According to r²SCAN-D4//PBE0-D3(BJ), the gas-phase reaction PH2Me → PH + CH4 (remark: not checked against measurements; the program warned about an electronic state; the products need a change of spin) has an enthalpy of activation at 298 K (one step) of 258.5 kJ mol⁻¹.
According to PBE0-D3(BJ), the gas-phase reaction Al(CH3CH(CH2)CH3)I2 → Al(CH3)I2 + CH3CHCH2 (remark: the same calculation in ωB97M-V missed its lab check on main-group barriers) has an activation enthalpy at 298 K (one step) of 143.6 kJ mol⁻¹ and an activation entropy of an individual reaction step at 298 K and 1 bar of -13 J/(mol K).
According to r²SCAN-D4//PBE0-D3(BJ), the gas-phase reaction Si(NHMe)(OMe)3 → SiH(OMe)3 + HN=CH2 (remark: not checked against measurements) has an enthalpy of activation at 298 K (one step) of 309.4 kJ mol⁻¹.
At the r²SCAN-D4//PBE0-D3(BJ) level, the gas-phase reaction Ge(iPr)Cl3 → GeHCl3 + propene (remark: not checked against measurements) shows an enthalpy of activation at 298 K (one step) of 342.1 kJ mol⁻¹.
At the ωB97M(2)//PBE0-D3(BJ) level, the gas-phase reaction AlH2Me → AlH + CH4 (remark: not checked against measurements) shows an enthalpy of activation at 298 K (one step) of 318.7 kJ mol⁻¹.
According to ωB97M-V//PBE0-D3(BJ), the gas-phase reaction SnCl4 + H2S → SnCl3(SH) + HCl (remark: not checked against measurements; the barrier from the reactants' complex may be much higher) has a ΔH‡ (298 K), one step, relative to separated reactants of 77.8 kJ mol⁻¹, a single-step Gibbs energy of the transition state relative to separated reactants at 298 K and 1 bar of 119 kJ mol⁻¹, a single-step Gibbs energy of the transition state relative to separated reactants at 500 K and 1 bar of 147 kJ mol⁻¹ and a single-step Gibbs energy of the transition state relative to separated reactants at 700 K and 1 bar of 174 kJ mol⁻¹.
At the PBE0-D3(BJ)//ωB97X-D3(BJ) level, the gas-phase abstraction ScCl3 + SiH3 → ScCl2 + SiH3Cl (remark: the same calculation in ωB97M-V missed its lab check on activation energies; the saddle lies below the separated products) shows an enthalpic barrier at 298 K from infinitely separated reactants along the doublet reaction path of -29.5 kJ mol⁻¹.
According to ωB97M-V//PBE0-D3(BJ), the gas-phase reaction AlMe2(NEtMe) → AlHMe2 + MeN=CHMe (remark: not checked against measurements; the saddle lies below the separated products) has an enthalpy of activation at 298 K (one step) of 145.8 kJ mol⁻¹, a ΔG^‡ for one step at 298 K, 1 bar of 150 kJ mol⁻¹, a ΔG^‡ for one step at 500 K, 1 bar of 151 kJ mol⁻¹ and a ΔG^‡ for one step at 700 K, 1 bar of 152 kJ mol⁻¹.